First-principles data

[r2SCAN] LuIrGe in Pnma: heat of formation = -1.01 eV/atom
[r²SCAN+rVV10] LiBaI3 in Imma: heat of formation = -1.74 eV/atom
[r2SCAN] rutile manganese(II) fluoride in P4_2/mnm, no. 136: heat of formation = -2.89 eV/atom; vs experimental value: formation enthalpy -190 kcal/mol (298 K)
[r²SCAN+rVV10] Ta2Pb5O8I4 in P1, no. 1: heat of formation = -1.81 eV/atom